Simulation summary

Task: estimate the HSE06@PBE result for SnGe5Si10 (space group P1) (-2.4% uniaxial strain along [010]).
Answer: theoretical minimum direct energy gap 0.877 eV